Computed values

[HSE06] Be2Ba2O3Te (space group R32): computed E_g (direct) = 3.70 eV, computed E_g (with SOC) = 3.27 eV, crystal density = 4.59 g/cc, signed distance to the hull of all other phases (positive above) = 0 meV per atom
[r²SCAN+rVV10] Mg2ZnO3 (space group P-3m1): incompressibility = 178 GPa